| Compound | Symmetry | Method | B0 [GPa] |
|---|---|---|---|
| CdZn2Se2Te | P3m1 | DFT-PBEsol | 53 |